When a Zn atom (neighbours O at 1.97, 2.05 and 2.18 Å; H at 1.72 and 1.77 Å; nearest metal Zn at 2.69 Å; 1.7 Å from the defect) at an O vacancy holding two H (charge 0; as two H on metals; the missing O was bonded to 1 Ga and 3 Zn; nearest metals Zn at 1.7 Å, Zn at 1.9 Å, Zn at 2.5 Å, Ga at 3.1 Å and In at 3.4 Å) in amorphous InGaZnO4 is calculated with HSE06 on r2SCAN geometries (remark: such values missed their lab check; a learned potential made the glass; the sign means little, as η is near 1), the QCC C_Q for Zn-67 is 11.2 MHz and the EFG asymmetry parameter η is 0.98.